Cs$_2$RuAsH$_6$ in No. 164 | r2SCAN meta-GGA | formation enthalpy: 0.01 eV per atom
LuOI in No. 166 | r²SCANh | formation enthalpy: -2.88 eV per atom
SnBr$_2$ in No. 31 | r²SCAN+rVV10 | formation enthalpy: -0.79 eV per atom; vs measured: SnBr2 (Pnma): formation enthalpy -266.3 kJ/mol (298 K)
LuCu3ZnS4 in Cc | r2SCAN meta-GGA | formation enthalpy: -0.91 eV per atom
Sr$_2$MgGe$_2$O$_7$ in No. 15 | r2SCAN meta-GGA | formation enthalpy: -2.53 eV per atom
FeO in No. 88 | r²SCAN+U | formation enthalpy: -1.43 eV per atom; vs measured: FeO (Fm-3m): formation enthalpy -272 kJ/mol, or -1.41 eV/atom
CaF$_2$ in No. 136, spin polarisation off | r2SCAN meta-GGA | formation enthalpy: -4.16 eV per atom; vs measured: CaF2 (Fm-3m): formation enthalpy -4.2134 eV/atom
La2SiO4(CN2) in P21/c | r2SCAN meta-GGA | formation enthalpy: -2.61 eV per atom
CsNdO$_2$ in No. 194 | DFT (PBE) | formation enthalpy: -2.48 eV per atom
CdMn3S4 in Cmmm | r2SCAN meta-GGA | formation enthalpy: -0.97 eV per atom
Li$_3$ScBr$_6$ in No. 5 | r²SCAN+rVV10 | formation enthalpy: -1.82 eV per atom
NaMoO$_2$ in No. 166 | DFT (PBE) | formation enthalpy: -1.63 eV per atom